Simulation summary

Q: What does HSE06 give for U3O8 [Cmcm]?
A: The largest spin moment on one atom is 0.867 μB.

Task: estimate the HSEsol result for orthorhombic Ni2Pd2Cu [No. 63].
Answer: density of states within about 0.2 eV of the Fermi level 0.289 states/eV per atom, spin polarisation near the Fermi level -27.02 % and largest spin moment on one atom 1.052 μB